Calculated properties

Mg₂GeSiO₆ (Cc) by r²SCAN => volume 10.5 Å³/atom